## CdI2-type VI2 [P-3m1], +3% uniaxial strain along [1-100], other dimensions held
r2SCAN+D3(BJ) results
softest optical mode frequency at q = 0 (negative if unstable): 87.01 cm⁻¹

## rhombohedral LiAuH2 [R-3m]
SevenNet-l3i5+D3(BJ) (machine-learned potential) results
mean atomic volume: 10.7 A^3/atom